crystal	symmetry	method	a [angstrom]	c [angstrom]
CdIn2O4	I41/amd	DFT-PBEsol	6.511	9.207
MgZrInC	P-6m2	DFT-r2SCAN	3.378	14.89